Simulation summary

Within r2SCAN meta-GGA, CsNaS3 in Cmc21, no. 36 is found to have a separation between the self-trapped electron level and the bottom of the conduction band of 1.79 eV, a self-trapping energy EST for electrons of 0.56 eV and an energy gain from electron self-localization on a metal or metalloid atom of 0.00 eV. Within r2SCAN meta-GGA, aluminum tantalate (AlTaO4) in Pbcn, no. 60 is found to have a separation between the self-trapped electron level and the bottom of the conduction band of 0.91 eV, a self-trapping energy EST for electrons of 0.25 eV and an energy gain from electron self-localization on a metal or metalloid atom of 0.25 eV. Within r2SCAN meta-GGA, Rb8Ta6O19 in I4/m, no. 87 is found to have a separation between the self-trapped electron level and the bottom of the conduction band of 0.73 eV, a self-trapping energy EST for electrons of 0.05 eV and a Ta-centered electron polaron level depth of 0.00 eV. Within r2SCAN meta-GGA, tetragonal spinel lithium zinc niobate in P4322, no. 95 is found to have a separation between the self-trapped electron level and the bottom of the conduction band of 1.08 eV, a self-trapping energy EST for electrons of 0.19 eV and an energy gain from electron self-localization on a metal or metalloid atom of 0.19 eV. (H3O)UVO6 in P21/c, no. 14 was studied in r2SCAN+rVV10, where its separation between the self-trapped electron level and the bottom of the conduction band equals 1.24 eV and its self-trapping energy EST for electrons equals 0.50 eV. Within r2SCAN meta-GGA, triclinic magnesium pyrovanadate is found to have a separation between the self-trapped electron level and the bottom of the conduction band of 1.76 eV, a self-trapping energy EST for electrons of 0.83 eV and an energy gain from electron self-localization on a metal or metalloid atom of 0.83 eV. Na2ReO3 in P63/mcm, no. 193 was studied in r2SCAN+rVV10, where its separation between the self-trapped electron level and the bottom of the conduction band equals 1.46 eV, its self-trapping energy EST for electrons equals 0.32 eV and its Re-centered electron polaron level depth equals 1.46 eV. Within r2SCAN meta-GGA, Zr3TiSn4O12 in Pm is found to have a separation between the self-trapped electron level and the bottom of the conduction band of 1.49 eV, a self-trapping energy EST for electrons of 0.68 eV and an energy gain from electron self-localization on a metal or metalloid atom of 0.68 eV.